Simulation summary

Task: estimate the DFT-r2SCAN result for Zr3Fe3BeSi2 [P-62m].
Answer: average volume per atom 15.2 Å³/atom

Task: estimate the DFT-r2SCAN result for Sc2GaB2 [Pmm2].
Answer: average volume per atom 13.9 Å³/atom